Compound	System	Theory	Average bond distance between Ta and the ligand's phenolic O [angstrom]	Average Ta–O distance to the hydroxo ligands [angstrom]	Total number of HBs donated to the outer solvating waters	H-bond count with outer waters (solute as acceptor)
[Ta(C₆H₅O)(OH)₅]⁻(aq)	octahedral, singlet, ligand bound by 1 phenolic O; ligand, in any protonation state: phenolate	B3LYP-D4/C-PCM with 12 explicit outer waters	2.072	1.991	5	5